Computed values

At the r2SCAN+rVV10 level, a nanosheet of TaS2 (bilayer, 0° twist, S atop S) shows a N(E) within ~0.2 eV of E_F of 0.513 states/eV per atom. At the PBE+D3(BJ) level, a nanosheet of Pt3Se4Te2 (bilayer, parallel stacking, Se over Te) (remark: doubtful) shows a N(E) within ~0.2 eV of E_F of 0.278 states/eV per atom. According to DFT-LDA, a sheet of VAsBr has a N(E) within ~0.2 eV of E_F of 0.963 states/eV per atom, a spin polarisation near the Fermi level of -16.29 % and a maximum site-projected spin moment of 0.459 Bohr magnetons. According to DFT-LDA, a nanosheet of ZrCl (remark: doubtful) has a N(E) within ~0.2 eV of E_F of 0.250 states/eV per atom. At the DFT-LDA level, a nanosheet of GeSe2 (bilayer, 0° twist, Se over deeper-lying Se) shows a N(E) within ~0.2 eV of E_F of 0.278 states/eV per atom. At the DFT-LDA level, a nanosheet of NbS2 shows a N(E) within ~0.2 eV of E_F of 0.646 states/eV per atom. According to PBE+D3(BJ), a nanosheet of HfSTe (bilayer, one layer rotated by 180°, Te directly above Te) has a N(E) within ~0.2 eV of E_F of 0.227 states/eV per atom and a bilayer binding energy of 0.397 J m⁻². At the DFT (PBE) level, a nanosheet of FeBr2 (bilayer, 0° twist, Br over deeper-lying Br) shows a N(E) within ~0.2 eV of E_F of 0.865 states/eV per atom, a spin polarisation near the Fermi level of -100 % and a maximum site-projected spin moment of 3.385 Bohr magnetons. At the DFT-LDA level, a nanosheet of GeSb2S4 (bilayer, 180° twist, S on top of Sb) shows a N(E) within ~0.2 eV of E_F of 0.104 states/eV per atom and a bilayer binding energy of 0.290 J m⁻². At the DFT-LDA level, a nanosheet of NbSe2 shows a N(E) within ~0.2 eV of E_F of 0.868 states/eV per atom. At the rev-vdW-DF2 level, a nanosheet of TiSe2 shows a N(E) within ~0.2 eV of E_F of 0.334 states/eV per atom. At the revPBE+D3(BJ) level, a nanosheet of B2S2Te (bilayer, 180° twist, S on top of B) shows a N(E) within ~0.2 eV of E_F of 0.289 states/eV per atom. According to PBE+D3(BJ), a sheet of In2GaSe4 (two layers, parallel, Se over In) has a N(E) within ~0.2 eV of E_F of 0.445 states/eV per atom and a bilayer binding energy of 0.310 J m⁻². According to rev-vdW-DF2, a sheet of FeI2 has a N(E) within ~0.2 eV of E_F of 1.105 states/eV per atom, a spin polarisation near the Fermi level of -96.80 % and a maximum site-projected spin moment of 3.362 Bohr magnetons. According to PBE+D3(BJ), a sheet of MnS2 (two layers, turned 180°, S over Mn) has a N(E) within ~0.2 eV of E_F of 0.355 states/eV per atom, a spin polarisation near the Fermi level of -14.11 %, a maximum site-projected spin moment of 2.665 Bohr magnetons and a bilayer binding energy of 0.352 J m⁻². According to rVV10, a nanosheet of CrSe2 (bilayer, parallel stacking, Se over Cr) has a N(E) within ~0.2 eV of E_F of 0.757 states/eV per atom, a spin polarisation near the Fermi level of 79.91 %, a maximum site-projected spin moment of 2.360 Bohr magnetons and a bilayer binding energy of 0.448 J m⁻².